First-principles data

1. the reaction ZrI2* + H* → ZrI* + HI* on Si-terminated ZrSi2(021) (axes c < a < b): rev-vdW-DF2 (remark: this method missed its lab check; probably too high; only an estimate, as no saddle converged) activation barrier from the separately adsorbed reactants 2.42 eV